{"formula": "Zn3AuCa", "sg": "#107", "case": "(100)-oriented surface, slab thickness = 8.1 Å", "xc": "WC", "workfunction [eV]": 3.10}
{"formula": "GeP", "case": "neutral P on the Ge site in a sheet, supercell of 48 atoms", "xc": "r2SCAN+D3(BJ)-ATM", "workfunction [eV]": 4.24}
{"formula": "Zn2Pd3Ti", "sg": "#123", "case": "(101)-oriented surface, slab thickness = 11.0 Å", "xc": "HSE03", "workfunction [eV]": 4.17}
{"formula": "CuNiScMg", "sg": "#216", "case": "(110)-oriented surface, slab thickness = 8.8 Å", "xc": "PBEsol", "workfunction [eV]": 3.60}
{"formula": "GaPdRu2Sc4", "sg": "#166", "case": "(11-20)-oriented surface, slab thickness = 6.8 Å", "xc": "WC", "workfunction [eV]": 3.48}
{"formula": "Al3RhRu3Ti", "sg": "#99", "case": "(110)-oriented surface, slab thickness = 8.5 Å", "xc": "HSE06", "workfunction [eV]": 4.66}
{"formula": "Zr2HfC3", "sg": "#139", "case": "(110)-oriented surface, slab thickness = 9.3 Å", "xc": "MS-PBEl", "workfunction [eV]": 3.75}
{"formula": "Sn2CuLa8", "sg": "#2", "case": "(010)-oriented surface, slab thickness = 19.3 Å", "xc": "HSE06", "workfunction [eV]": 3.16}
{"formula": "Al2Ga2Mn3", "case": "thin film exposing the (100) face, about 8 Å thick, orientation given in the ordered crystal's axes, with thallium in place of the outermost aluminum", "xc": "HISS", "remark": "doubtful", "workfunction [eV]": 4.34}
{"formula": "AlCo2Si2", "sg": "#164", "case": "(10-10)-oriented surface, slab thickness = 10.1 Å", "xc": "r2SCAN", "workfunction [eV]": 4.77}
{"formula": "InRh2Ta2", "sg": "#139", "case": "(101)-oriented surface, slab thickness = 9.3 Å", "xc": "HSE06", "workfunction [eV]": 4.12}
{"formula": "NiNbHfSi2", "sg": "#12", "case": "(010)-oriented surface, slab thickness = 3.8 Å", "xc": "r2SCAN", "workfunction [eV]": 4.38}
{"formula": "VO", "sg": "#129", "case": "(100)-oriented surface, slab thickness = 9.8 Å", "xc": "LDA", "workfunction [eV]": 3.73}
{"formula": "GaNbZr", "sg": "#129", "case": "(100)-oriented surface, slab thickness = 7.6 Å", "xc": "r2SCAN", "workfunction [eV]": 3.67}
{"formula": "AlZr4", "sg": "#87", "case": "(110)-oriented surface, slab thickness = 5.0 Å", "xc": "LDA", "workfunction [eV]": 2.81}
{"formula": "Tm", "case": "(001) film, about 8 Å thick, with Zr for the outermost Tm", "xc": "r2SCAN", "remark": "doubtful", "workfunction [eV]": 3.55}
{"formula": "InPd2Hf", "case": "thin film exposing the (110) face, t ≈ 10 Å, outermost In atoms replaced with Sn", "xc": "r2SCAN", "workfunction [eV]": 4.22}
{"formula": "Y3La2", "sg": "#166", "case": "(0001)-oriented surface, slab thickness = 14.5 Å", "xc": "r2SCAN+SOC", "workfunction [eV]": 3.45}
{"formula": "Ti2Nb5Mo", "sg": "I4/mmm", "case": "(100) surface, 6.8 Å film", "xc": "rev-vdW-DF2", "workfunction [eV]": 4.90}
{"formula": "BiAs3", "sg": "R-3m", "case": "(0001) surface, 11.0 Å film", "xc": "WC", "remark": "doubtful", "workfunction [eV]": 4.46}
{"formula": "Ta2ZrHfSi2", "case": "thin film exposing the (100) face, t ≈ 8 Å, outermost Ta atoms replaced with V", "xc": "HSE06", "workfunction [eV]": 4.13}
{"formula": "Co4ZrHf5", "sg": "#123", "case": "(110)-oriented surface, slab thickness = 6.7 Å", "xc": "r2SCAN", "workfunction [eV]": 4.01}
{"formula": "Sn2Ta", "sg": "#140", "case": "(101)-oriented surface, slab thickness = 4.3 Å", "xc": "r2SCAN+SOC", "remark": "doubtful: the cells may differ in a second way, such as a distortion that only some of them made, so their differences needn't come from the stated change", "workfunction [eV]": 4.41}
{"formula": "MoMnIrSi", "sg": "F-43m", "case": "(110) surface, 6.3 Å film", "xc": "r2SCAN", "remark": "doubtful", "workfunction [eV]": 4.56}